crystal; symmetry; theory; volume [Å^3/atom]
RhIrBeB2; P4/nmm; r2SCAN; 9.8